formula & symmetry & method & formation energy per atom [eV atom⁻¹] \\
\hline
Cs$_2$SiTeSe$_2$ & C2/m & DFT (r2SCAN) & -1.1 \\